DFT results

With r2SCAN+D3(BJ)-ATM, we obtain for neutral antisite Cu on the Lu sublattice (CuLu) in Cu₂LaLuO₂Se₂ (space group No. 99) (supercell size: 32 atoms, reference: pure elements) an E_form of 7.42 eV.

With r2SCAN+D3(BJ), we obtain for neutral interstitial As (Asᵢ) in As₅Ga₂In₄P (space group No. 1) (supercell size: 36 atoms, reference: pure elements) an E_form of 2.86 eV.

With DFT-LDA, we obtain for neutral antisite Al on the In sublattice (AlIn) in ordered In₀.₅Al₀.₅P₀.₇₅As₀.₂₅ (space group No. 35) (supercell size: 32 atoms, reference: pure elements) (remark: doubtful: it includes the strain energy of another functional's geometry) an E_form of -0.62 eV.

With HSE06 hybrid DFT, we obtain for a neutral vacancy on the As sublattice (VAs) (site 1 of 2) in As₂Cd (space group No. 33) (24-site supercell, μ_Cd at the Cd-rich limit) (remark: doubtful: it includes the strain energy of another functional's geometry) an E_form of 1.83 eV.

With GGA-PBEsol, we obtain for neutral antisite Pt on the La sublattice (PtLa) (next to 1 La, 12 Pt and 3 Zn) in La₃Pt₈Zn (space group No. 8) (supercell size: 36 atoms, reference: pure elements) an E_form of 3.08 eV.

With r2SCAN meta-GGA, we obtain for neutral interstitial Cu (Cuᵢ) in ordered Ga₀.₆Al₀.₄P₀.₆Sb₀.₄ (space group No. 8) (supercell size: 30 atoms, reference: pure elements) an E_form of 2.00 eV.

Calculations on neutral antisite Si on the Zn sublattice (SiZn) (4-fold site) in Ba₃Si₄Zn₄ (space group No. 71) (supercell size: 33 atoms, reference: pure elements) with r2SCAN meta-GGA yield an E_form of 0.65 eV.

Calculations on a neutral vacancy on the Ba sublattice (VBa) in ordered BaPt₃Sn₀.₅Ge₀.₅ (space group No. 12) (supercell size: 30 atoms, reference: pure elements) with r2SCAN meta-GGA yield an E_form of 4.59 eV.

With PET-MAD-S 1.6 (machine-learned potential), we obtain for a neutral vacancy on the Sn sublattice (VSn) (site 2 of 3) in SSe₉Sn₃Ti₂ (space group No. 1) (supercell size: 30 atoms, reference: pure elements) (remark: doubtful: it includes the strain energy of another functional's geometry) an E_form of 3.68 eV.

With GGA-PBEsol, we obtain for a neutral vacancy on the S sublattice (VS) (site 1 of 6) in Cd₂MgS₃ (space group No. 8) (supercell size: 36 atoms, reference: pure elements) an E_form of 3.57 eV.

With r2SCAN meta-GGA, we obtain for a neutral vacancy on the Pt sublattice (VPt) in Pt₃RhSb₈ (space group No. 148) (supercell size: 24 atoms, reference: pure elements) an E_form of 3.59 eV.

Calculations on neutral antisite Pb on the Sn sublattice (PbSn) in CaO₆PbSn₂ (space group No. 38) (supercell size: 30 atoms, reference: pure elements) with r2SCAN meta-GGA yield an E_form of 2.67 eV.

With BLYP, we obtain for neutral interstitial Mg (Mgᵢ) in Cd₃Mg₃S₄Te₂ (space group No. 8) (supercell size: 36 atoms, reference: pure elements) (remark: doubtful: it includes the strain energy of another functional's geometry) an E_form of 1.15 eV.

With DFT-LDA, we obtain for neutral interstitial O (Oᵢ) in N₂Ti₄Zn (space group No. 63) (supercell size: 42 atoms, reference: pure elements) (remark: doubtful: it includes the strain energy of another functional's geometry) an E_form of -4.00 eV.

With r2SCAN+SOC, we obtain for a neutral vacancy on the Zr sublattice (VZr) (site 2 of 4) in CHf₃N₆Zr₄ (space group No. 1) (supercell size: 28 atoms, reference: pure elements) (remark: doubtful: it includes the strain energy of another functional's geometry) an E_form of 3.67 eV.

With HSE06 hybrid DFT, we obtain for neutral interstitial O (Oᵢ) in OPScSr (space group No. 26) (supercell size: 32 atoms, reference: pure elements) (remark: doubtful: it includes the strain energy of another functional's geometry) an E_form of -2.62 eV.